Simulation summary

* As$_2$Se$_3$ in non-crystalline form, one He atom, single-cell bottleneck, center-to-nearest-atom distance 1.68 Å in the pristine glass, closest approach 2.70 Å between He and As, evaluated at the transition state: r²SCAN+rVV10 (remark: a learned potential made the glass; a lower path may be missing) Bader charge of He -0.04 e, largest displacement of an atom of the glass 1.05 Å, strain energy of the glass 0.30 eV
* CoSi (P2$_1$3), He bound to the Co vacancy, He with 7 Si and 6 Co neighbors: r2SCAN Bader charge of He -0.13 e, Bader volume of He 4.3 Å³